Simulation summary

| compound | symmetry | system | functional | result | measured |
|---|---|---|---|---|---|
| Zr5N7 | C2/m | - | r²SCAN | G-modulus 108 GPa; Young's modulus of elasticity 280 GPa | - |
| ZnHfN2 | C2/m | - | r²SCAN | ρ 9.14 g/cm³; cohesive energy Ec 5.44 eV atom⁻¹ | - |
| PdZnAl4As4 | I-4 | - | HSE06 | calculated E_gap 1.5 eV | - |
| NaSn2F9 | P-3c1 | - | r²SCAN | E_form -2.7 eV atom⁻¹ | - |
| ReO2 | Pbcn | - | HSE06 | calculated E_gap 1.1 eV | - |
| KNbO3 | P4mm | - | r²SCAN+rVV10 | ρ 4.66 g/cm³; energy above the convex hull of competing phases -89 meV per atom; cohesive energy Ec 6.08 eV atom⁻¹ | KNbO3 (orthorhombic, Amm2): density 4.617 g/cm³ |
| Bi2MgO6(0001) surface | P-31m | - | r²SCAN+rVV10 | ionization potential (semilocal DFT) 8.50 eV; χ (semilocal DFT) 7.37 eV | - |
| Sc2MoO6 | P321 | neutral vacant O site, O-rich conditions | r²SCAN | defect formation energy 4.4 eV | - |